Zr3Al in amorphous form (prepared by the melt-quenching technique) was studied in GGA-PBEsol (remark: a learned potential made the glass), where its minimum Al–Al nearest-neighbour separation equals 2.52 angstrom, its minimum Al–Zr interatomic distance equals 2.68 angstrom and its minimum Zr–Zr nearest-neighbour separation equals 2.57 angstrom.

(CH3)2NNH2* dissociating to CH3N(CH2)NH2* + H* on Ir(111) at 2.5 Me-amd/nm² (1.61 nm² cell, Me-amd: N,N'-dimethylacetamidinate) was studied in r2SCAN+rVV10//rev-vdW-DF2 (remark: the same calculation in rev-vdW-DF2 missed its lab check on clean surfaces' barriers; any barrier to entering the layer is left out), where its transition-state energy relative to the gas-phase reactant equals -0.59 eV.

Within r2SCAN ΔSCF on r2SCAN+rVV10 geometries, a C atom (in C2H6N; bonded to 3 H and N; 1.7 Å above the adsorbate-free surface's top heavy atom) of reacted Ti(NMe2)4 (split into C6H18N3Ti (on N and Si) and C2H6N (on Si)) on pristine β-Si3N4(0001) (θ = 0.67 nm⁻²) (remark: its lab check passed, but had no case like this; the surface is metastable, as it has a lower form; other products may be lower) is found to have a BE(C 1s) relative to E_vac of the surface prior to adsorption (single-line experimental calibration) of 290.39 eV.

Within rev-vdW-DF2, cyclo[CH(O)CHCH2CH2CHCH] adsorbed on Rh(100) is found to have a closest O(ads)–Rh(surf) contact of 2.06 angstrom, a closest C(ads)–Rh(surf) contact of 2.11 angstrom, a r(O–C) within the adsorbate of 1.44 angstrom and a maximum C–C bond distance in the adsorbate of 1.53 angstrom.

the aqueous conversion of [Bi(H3SiO4)2(H2O)3]⁺ (square pyramidal, singlet, ligand bound by 2 O, protonated at O ×6) to [Bi(H3SiO4)2(H2O)4]⁺ (octahedral, singlet, ligand bound by 2 O, protonated at O ×6) (balanced by liquid water; ligand, in any protonation state: silicate) was studied in ωB97M-V/SMD//B3LYP-D4 with 12 explicit outer waters and a learned potential's vibrations (remark: not checked against measurements; unsure by about 10 kJ/mol; a structure keeps a stray imaginary mode), where its ΔG° at 25 °C equals 1.0 kJ mol⁻¹.

Within HSE, an added C atom (bonded to 3 C at 1.48 to 1.56 Å; 1.0 Å into the 4H-SiC from the interface) at interstitial C (charge -1; spin moment 1 μB; 0.9 Å into the 4H-SiC from the interface) in a stack of SiO2 on 4H-SiC(1-100) (remark: one small model of the interface; includes a wider rearrangement of the stack; atoms move off their sites) is found to have a ground-state intrinsic atomic orbital charge q_IAO of C of -0.05 e.

N out-diffusion at Al-terminated RuAl(100) (5.6 N/nm² adlayer (4/cell), weakest-bound atom, 2.15–4.3 Å deep → subsurface ≤ 2.15 Å deep, most stable site of each range, rest on the surface) was studied in rev-vdW-DF2 (remark: not checked against measurements), where its overall energy barrier without zero-point correction equals 1.80 eV and its ZPE(TS) − ZPE(IS) equals -0.03 eV.

Within LDA on r2SCAN+rVV10 geometries, a shorted capacitor of polar (Pca21) Hf0.5Zr0.5O2 (111) between Rh(111) electrodes (6 cation planes thick, ordered alloy, fcc Rh strained to fit the film, abrupt single-domain model, polarization counted from cubic fluorite, with 1 O removed for each outermost cation at its top interface, polarized away from the top interface) (remark: not checked against measurements; includes any change in the interface's reconstruction) is found to have a formation energy of the O-deficient interface from the stoichiometric one, referenced to O2 at 0 K without correction of 3.79 eV per O removed.

Within HISS, an O vacancy near the interface of amorphous La2O3 on amorphous SiO2 (4.0 Å into the amorphous La2O3 from interface 2, at a site bonded to 4 La) (remark: one site in one model; the glass itself may hold the carrier; not converged with the cell's size; the same calculation in HSE06 missed its lab check) is found to have a thermodynamic charge-state transition energy (-1/-2) measured from the valence band top of amorphous La2O3 of 5.06 eV.

Within r2SCAN ΔSCF on r2SCAN+rVV10 geometries, an N atom (bonded to 2 C and Mo; accepting an H bond from O) of intact adsorbed Mo(NMe2)4 on amorphous HfO2 with 6.7 OH per nm² (coverage 0.84 per nm²) (remark: its lab check passed, but had no case like this; one small patch, and a learned potential made the glass; a lower magnetic state wasn't used; at best metastable, as a reacted form is lower) is found to have a BE(N 1s) relative to E_vac of the surface prior to adsorption (single-line experimental calibration) of 402.19 eV.

A Cl atom (bonded to Al, and to Al of the surface; Cl-Al 2.28 Å, Cl-surface Al 2.29 Å) of intact adsorbed AlCl3 on bare amorphous Al2O3 substrate (θ = 0.90 nm⁻²) was studied in r2SCAN ΔSCF on r2SCAN+rVV10 geometries (remark: its lab check passed, but had no case like this; one small patch, and a learned potential made the glass; partly dissociated, with a bond stretched by over 18%; a bond of the surface opens), where its BE(Cl 2p3/2) relative to E_vac of the surface prior to adsorption (single-line experimental calibration) equals 205.97 eV.

Within LDA on r2SCAN+rVV10 geometries, cerium substituting for zinc at the 180-degree domain wall on (21-30) in wurtzite ZnO (IDB*-type boundary kinked every 2½ cells, advancing by displacement of its kinks, defect in the +2 charge state, 89 Å² of wall per defect) (remark: not checked against measurements; one structure has almost no gap; uncorrected for its images' field, which can attract the wall) is found to have a domain-wall step barrier through the defect, easier direction of 0.089 eV, a barrier to the wall stepping through the defect in the less favorable direction of 0.089 eV, a largest overall uphill energy for the domain wall to get past the defect, easier of the two directions of 0.802 eV and an Ea for domain-wall motion past the defect (overall, hard direction) of 0.806 eV.

The V_Nb–F complex in trigonal N1 Nb2 [P-31m, No. 162] (F coordination: 3 Nb + 3 N) was studied in r²SCAN, where its net Bader charge of fluorine equals -0.79 e and its Bader atomic volume of fluorine equals 9.8 Å³.

The Ge–vacancy pair in cubic diamond (C) (charge -1, spin 1/2, about C2h symmetry, nucleus: C with 4 C at 1.53 to 1.56 Å, 1.53 Å from the atom with the most spin, mean of 4 alike) was studied in r2SCAN on HSE06 geometries, where its ∫(ρ↑ − ρ↓) dV over the atom's Voronoi cell equals -0.002 electrons.

Within CCSD(T)//ωB97X-D3(BJ), the gas-phase dissociative ionization e⁻ + AlCl2(StBu) → AlCl2⁺ + StBu + 2 e⁻ (remark: not checked against measurements) is found to have a 0 K thermochemical limit for the reaction of 11.70 eV.

Within r²SCAN, Li on the Zn site neighboring an interstitial H atom in cubic ZnSe (charge 0, C3v symmetry, local vibrational mode: the highest of 3, mainly a stretch of Se-H) (remark: the cell may be too small) is found to have a harmonic frequency of 2390 1/cm, a harmonic vibrational frequency (64-site supercell, single k-point) of 2365 1/cm and a harmonic vibrational frequency of the deuterated defect (H → D) of 1700 1/cm.

Within r2SCAN ΔSCF, a Ga atom (neighbours O at 1.85, 1.87 and 1.91 Å; H at 1.58 Å; nearest metal Zn at 2.96 Å; 1.58 Å from the defect) at an O vacancy holding two H (charge +2; as one H on metal and a hydroxyl; the missing O was bonded to 1 Ga and 3 Zn; nearest metals Ga at 1.7 Å, Zn at 2.3 Å, Zn at 2.8 Å, Zn at 3.0 Å and Zn at 3.4 Å) in amorphous gallium zinc oxide with an atomic Ga:Zn ratio of 1:2 (remark: not checked against measurements; a learned potential made the glass; without the cell's charged background, about 0.2 eV higher per unit of positive charge) is found to have a XPS chemical shift ΔEb of the Ga 2p level relative to its mean in the defect-free film of -0.02 eV.

an excess Al atom in non-crystalline GeSe (cell average, taking the minimum-energy configuration from each cell) was studied in DD-PBE0 on r2SCAN geometries (remark: not checked against measurements; a learned potential made the glass), where its transition level ε(+3/+1) measured from the VBM equals 0.25 eV.

Within r²SCAN, cubic Te1 Zn1 [F-43m, No. 216] (under (111)[1-10] shear, all other stress components relaxed) is found to have a normal strain εn across the shear plane at γ = 1.4% of 0.0 %, a normal strain εn across the shear plane at γ = 3.5% of 0.0 %, a normal strain εn across the shear plane at γ = 7% of 0.0 %, a normal strain εn across the shear plane at γ = 10.5% of 0.1 %, a normal strain εn across the shear plane at γ = 14% of 0.2 % and a normal strain εn across the shear plane at γ = 17.5% of 0.1 %.

the gas-phase reaction MoOCl4 + Si(OH)3(Si(OH)3) → MoO(Si(OH)3)Cl3 + SiCl(OH)3 (second reactant: a molecular model of an oxygen vacancy, which is an Si-Si bond; surface modeled: silica) was studied in ωB97X-D3(BJ), where its d(Si–Cl) of the new bond in the second product equals 2.06 angstrom, its MBO(Si–Cl) for the new bond in the second product equals 1.13 and its Hirshfeld atomic charge of Si in the second reaction product equals 0.52 e.

monoclinic Hf0.5Zr0.5O2, space group P21/c, with Ga on 9.38% and P on 9.38% of cation sites (fully relaxed, single Hf13Zr13Ga3P3O64 SQS) was studied in r2SCAN+rVV10 (remark: not checked against measurements), where its shortest cell edge in the pseudocubic setting equals 5.080 angstrom, its bpc (apc ≤ bpc ≤ cpc) equals 5.187 angstrom and its max(apc, bpc, cpc) equals 5.352 angstrom.

Within ωB97M-V//r2SCAN+rVV10, the ligand transfer Cl* + Al(CH3)3 → CH3* + AlCl(CH3)2, which hands CH3 to a top Ga atom (originally bonded to 3 N and 2 Cl) on GaN(0001) with 0.75 ML Cl (relative to top-layer Ga) (lateral cell area of 1.05 nm²) (remark: r2SCAN+rVV10 missed its lab check on barriers; the polar slab has an unscreened field; the saddle may be that of another motion) is found to have an activation energy from the initial state of 0.77 eV, a relative energy of the transition state, with the separated reactants as zero of 0.26 eV, a reverse barrier height referenced to the adsorbed products of 1.43 eV and an overall energy barrier, desorption included (largest energy rise from any state to any later state) of 0.77 eV.

Within optB86b-vdW on r2SCAN geometries, Si migration by the vacancy mechanism in NiAl [Pm-3m] (starting from Si on Ni's site and a vacancy of Ni, whose lowest pair has Si moved to Al's site) (remark: not checked against measurements; an upper bound; activation energies built on it missed their lab check) is found to have a barrier to long-range 3D migration of 1.94 eV and a highest saddle-point energy for solute jumps, relative to the most stable solute–vacancy pair of 0.95 eV.

Within rev-vdW-DF2//r2SCAN+rVV10, the etch step *TaF4 + *F → TaF5(g) (the Ta is an adatom, and takes F from the terrace) on Ta(110) with 0.8 F per nm² on its terrace (1.23 nm² cell) (remark: not checked against measurements; other bonds change too) is found to have a ΔE_rxn including desorption of the products of 2.85 eV, an E_rxn to the adsorbed product state of 0.34 eV, an energy to desorb the gaseous product of 2.52 eV and a desorption energy of the gas-phase product from its most stable adsorbed configuration found of 1.68 eV.

the AbC AcB-stacked antiparallel heterobilayer of CdI2-type ZnBr2 (top) and SnSe2 (bottom) (site letters run upward, cations lowercase and anions uppercase, layers constrained to equal in-plane lattice constants) was studied in HSE06 on r2SCAN+rVV10 geometries (remark: not checked against measurements), where its VBM energy at 0.24 of the Γ→M path referenced to the vacuum level above equals -6.360 eV, its layer 1 contribution to the VBM (layers counted from the bottom) equals 100 %, its layer 2 contribution to the VBM (layers counted from the bottom) equals 0.00 %, its EC(M) − E_vac,top equals -4.916 eV, its fraction of the CBM probability density in layer 1 from the bottom equals 98 % and its fraction of the CBM probability density in layer 2 from the bottom equals 2 %.

Within LDA on PBEsol geometries, Ar randomly substituted for Ru in hexagonal Ru [P63/mmc, No. 194] (6.2 defects per 100 lattice sites) is found to have a density of states at the Fermi level of 0.90 states/(eV atom).

Within HSE, hydrogen interstitial close to the amorphous HfO2/amorphous SiO2 interface (site in a-HfO2 at 1.8 Å from interface no. 1, bound to 1 O in the +1 state and to 2 Hf in the -1 state) (remark: one site in one model; its depth differs with its charge; this method missed its lab check) is found to have a thermodynamic charge-state transition energy (+1/-1) measured from the valence band top of amorphous HfO2 of 3.91 eV, a trap level (+1/-1) below EC of a-HfO2 of 1.65 eV, a thermodynamic charge-state transition energy (+1/-1) measured from the valence band top of amorphous SiO2 of 4.71 eV and a trap level (+1/-1) below EC of a-SiO2 of 2.76 eV.

SiBrI* dissociation to SiBr* and I* on Mo/Si-terminated t-MoSi2(110) was studied in harmonic transition-state theory on r2SCAN+rVV10//rev-vdW-DF2 (remark: the same calculation in rev-vdW-DF2 missed its lab check on barriers; no saddle, as the path falls straight to the products), where its 200 °C forward rate constant, log10(k/s⁻¹) equals 11.9, its 300 °C forward rate constant, log10(k/s⁻¹) equals 12.0, its 400 °C forward rate constant, log10(k/s⁻¹) equals 12.1 and its 300 °C reverse rate constant per site at unit coverages, log10(k/s⁻¹) equals 10.4.

Within HSE06 on r2SCAN+rVV10 geometries, Pca2₁ Hf0.5Zr0.5O2 with 3.12% Sr on cation sites, compensated by vacancies on 1.56% of O sites (ε = +3% (biaxial), (111) film, Zr16Hf15SrO63 SQS supercell, uniform P reversal, spacer and polar layers trading places) (remark: not checked against measurements; may be too low, as this method's own top may lie elsewhere) is found to have a switching barrier Eb of 19.9 meV per formula unit.

The reaction O-SiMe2(OMe)* + O3 → O-SiMe(OMe)(OOOMe)* (oxidant's insertion; following O-H* + SiMe2(OMe)2 → O-SiMe2(OMe)* + MeOH; the grafted Si is bonded to one O of the surface) on α-cristobalite SiO2(101) with 4.9 single silanols per nm² (1.63 nm² cell) was studied in RPBE//r2SCAN+rVV10 (remark: not checked against measurements; a lower path may exist; one determinant describes ozone poorly), where its activation energy from the adsorbed state equals 1.14 eV, its ΔE‡ measured from the infinitely separated reactants equals 1.23 eV, its activation energy of the reverse reaction equals 3.34 eV and its overall energy barrier (largest rise from any state to a later one) equals 1.23 eV.

the reaction Pt(MeCp)(CH3)3* + H* → Pt(MeCp)(CH3)2* + CH4* on Pt(111) was studied in harmonic transition-state theory on rev-vdW-DF2 (remark: this method missed its lab check on barriers), where its log10 of the forward rate constant in s⁻¹ at 200 °C, per site at unit coverages equals 1.0, its log10 of the forward rate constant in s⁻¹ at 300 °C, per site at unit coverages equals 3.2 and its log10 of the forward rate constant in s⁻¹ at 400 °C, per site at unit coverages equals 4.8.

Within GGA-PBEsol, the solute Mg on the (111) surface of Cu [Fm-3m] (unreconstructed, with the A step (close-packed, with a square microfacet), on the vicinal (557) surface with terraces 12.4 Å wide, one Mg per 7.6 Å of step, with Mg as an adatom on the terrace, in an hcp hollow) (remark: converged only to about 0.04 eV) is found to have a change in work function (Φ − Φ_clean) of -0.76 eV.